Simulation summary

optB88-vdW gives MgGe2ZrO5 [P3m1] (+1.5% biaxial strain in the (0001) plane) a calculated energy gap of 0.9 eV.
PBE+D3(BJ) gives Sn5CdO6 [Pmm2] (-0.5% biaxial strain in the (001) plane) a cell volume per atom of 17 Å3/atom.
When AlN (wurtzite, P63mc) at ambient pressure is measured, the band gap is 6.2 eV (298 K). GW (G0W0 from PBEsol) gives wurtzite AlN [P63mc] (at 9 GPa) a calculated smallest direct gap of 6.019 eV.
PET-OMat-S (machine-learned potential) gives AlMoCo6 [P4/mmm] a cell volume per atom of 11 Å3/atom.
PBE+U gives Zn2V2CrO8 [Cmce] a cell volume per atom of 12 Å3/atom.
GGA-PBEsol predicts that K3CoF6 [Fm-3m] has a heat of formation of -2.4 eV per atom.
GGA-PBEsol gives MgCdSn2O6 [R3] an effective mass of electrons of 0.22 m_0.
PBE+D3(BJ) gives Bi2SSeTe [R3m] (-0.5% biaxial strain in the (0001) plane) an ε⊥ (normal to the (0001) plane) of 0.550 %.
PBE+D3(BJ) predicts that Hf2ZrSe3Te3 [Cm] (-2% uniaxial strain along [010]) has a unit cell dimension a of 19.86 angstrom, a cell parameter along the b axis of 3.721 angstrom, a c-axis lattice parameter of 6.436 angstrom, a crystal density of 7.460 g cm⁻³, a mean distance to the closest neighbouring atom of 2.726 angstrom and a distance from hafnium to the closest atom in its first coordination shell of 2.644 angstrom.
GGA-PBE predicts that NbVO5 [Cm] has a cell volume per atom of 14 Å3/atom.
PBE+D3(BJ) gives MgZn3O4 [R-3m] (remark: doubtful: it includes the strain energy of another functional's geometry) a heat of formation of -1.7 eV per atom.
GGA-PBEsol predicts that PtNi3Al4 [Pm] has a crystal density of 7.870 g cm⁻³, a mean distance to the closest neighbouring atom of 2.426 angstrom, a unit cell dimension a of 5.056 angstrom, a cell parameter along the b axis of 3.918 angstrom, a c-axis lattice parameter of 5.337 angstrom and an angle between the a and c axes of the conventional cell of 107.0 °.